Simulation summary

We ran DFT-LDA on neutral O in an interstitial position (O(i)) in ZrTe2 [P-3m1] (tellurium-rich, 27 atoms/cell) (remark: doubtful: it includes the strain energy of another functional's geometry) and found that its E_form is -2.66 eV.
We ran DFT (PBEsol) on a neutral O vacancy defect (Vac(O)) in cubic CaTiO3 (40-site supercell, all Δμ = 0 relative to the elemental phases) (remark: doubtful) and found that its E_form is 5.09 eV.